Q: What does r2SCAN meta-GGA give for Mn on Nb's site at the top of the slip by 1/2[1-11] on (110) in Nb [Im-3m]?
A: The Bader charge on Mn at the site closest to the fault plane is -0.37 e, the d_min(Mn–X) at the site nearest the fault plane, X = any neighboring atom is 2.76 Å, the Bader charge of Mn far from the fault is -0.36 e, the nearest-neighbor distance of Mn far from the fault is 2.861 Å and the relaxation volume at a bulk-like site far from the fault plane is -3.8 Å^3.

Q: What does r2SCAN meta-GGA give for Mn substituting for Ru at the I2 intrinsic stacking fault on (0001) in ruthenium (Ru) [#194]?
A: The Bader charge on Mn at the site closest to the fault plane is 0.72 e, the d_min(Mn–X) at the site nearest the fault plane, X = any neighboring atom is 2.666 Å, the Bader charge of Mn far from the fault is 0.69 e, the nearest-neighbor distance of Mn far from the fault is 2.644 Å and the relaxation volume at a bulk-like site far from the fault plane is -0.3 Å^3.